DFT results

DFT-PBEsol gives EuLaPd2As2 (P-3m1) an atomic volume of 21 Å³/atom. DFT-HSE06 predicts that ReMoTiS6 (P3m1) has a density of states N(E) averaged over approximately EF ± 0.2 eV of 0.229 states/eV per atom, a spin polarisation near the Fermi level of 60.70 % and a highest spin moment of any atom of 0.433 Bohr magnetons. PET-MAD-S 1.6 (machine-learned potential) gives Ag2SiS3 (Cmc21) an atomic volume of 21 Å³/atom. RPA@r2SCAN predicts that KNa2PO4 (I-42m) has an enthalpy of formation of -2.4 eV per atom. HSE12s gives C4N5S3 (P-1) (at 3 GPa) a computed bandgap energy of 0.0 eV. DFT-r2SCAN gives Ag3Rb2CsAs2 (R-3m) (-4.5% biaxial strain in the (0001) plane) a hole effective mass mh* harmonically averaged over directions of 0.477 m₀, an E_strain of 16.62 meV atom⁻¹ and a mean in-plane normal stress in the tension-positive convention of -2.068 GPa. DFT-r2SCAN gives CsRbPdSi2 (P3m1) a hole effective mass mh* harmonically averaged over directions of 0.605 m₀, a Voigt–Reuss–Hill shear modulus of 8.01 GPa, a Young's modulus (Voigt–Reuss–Hill average) of 21.07 GPa, a C11 of 18.60 GPa and a C12 of 10.30 GPa. DFT-r2SCAN predicts that Sc4TiMnCu6 (P-3m1) has an enthalpy of formation of -0.2 eV per atom. DFT-PBEsol predicts that MnSb4Se7 (C2/m) (spins parallel) has a computed bandgap energy of 0.0 eV. MACE-MPA-0 (machine-learned potential) gives Mo4La2O15 (P21/c) (-0.5% biaxial strain in the (001) plane) an E_strain of 0.171 meV atom⁻¹ and a mean in-plane normal stress in the tension-positive convention of -0.338 GPa. DFT (LDA) predicts that GaCuU (P-62m) (remark: doubtful: it includes the strain energy of another functional's geometry) has an enthalpy of formation of 0.1 eV per atom. DFT-PBEsol predicts that BaCsP (P4/nmm) has a B0 of 16 GPa. DFT-r2SCAN gives Ag3CuZn (Cm) a computed bandgap energy of 0.0 eV. PET-OMat-S (machine-learned potential) gives Cu4Si (I4/m) (-0.5% uniaxial strain along [110]) an atomic volume of 12 Å³/atom. GAM gives Zr2TiC2 (Immm) a density of states N(E) averaged over approximately EF ± 0.2 eV of 0.536 states/eV per atom. DFT (LDA) gives RuMoNb2 (P4/mmm) an atomic volume of 16 Å³/atom.